copper aluminium ditelluride (CuAlTe2) (Pm); rev-vdW-DF2; lowest optical phonon at the zone centre (negative if imaginary) 21.04 cm⁻¹
Rh2MgCaSi2 (P-3m1); PET-OMat-S (machine-learned potential); lowest optical phonon at the zone centre (negative if imaginary) 126.0 cm⁻¹
NbMo3CN3 (Amm2); DFT (PBEsol); lowest optical phonon at the zone centre (negative if imaginary) -92.40 cm⁻¹
Li3AuCa (I4mm); DFT (PBEsol); lowest optical phonon at the zone centre (negative if imaginary) 120.5 cm⁻¹
Ag2Ta (P6422); PET-MAD-S 1.6 (machine-learned potential); lowest optical phonon at the zone centre (negative if imaginary) -75.24 cm⁻¹
Tl3PoF (Pm-3m); PET-MAD-S 1.6 (machine-learned potential); lowest optical phonon at the zone centre (negative if imaginary) -34.32 cm⁻¹
LiSbS (P21/m); vdW-DF2; lowest optical phonon at the zone centre (negative if imaginary) 44.11 cm⁻¹
ordered In0.5Ga0.25Al0.25Sb (P3m1); DFT (PBEsol); lowest optical phonon at the zone centre (negative if imaginary) 26.36 cm⁻¹
Si2CO6 (C2), ε_biax = +1% in the (001) plane; DFT (PBEsol); lowest optical phonon at the zone centre (negative if imaginary) 126.0 cm⁻¹; mean electronic relative permittivity 2.774; long-wavelength refractive index (mean over directions) 1.666
Sn2InNi9 (P-6m2); PET-OMat-S (machine-learned potential); lowest optical phonon at the zone centre (negative if imaginary) 41.05 cm⁻¹
Ru8V (I4/mmm); GFN1-xTB (tight binding); lowest optical phonon at the zone centre (negative if imaginary) 113.8 cm⁻¹
ordered Hf0.5Ti0.5Zr2In2 (P4/m); PET-OMat-S (machine-learned potential); lowest optical phonon at the zone centre (negative if imaginary) 62.97 cm⁻¹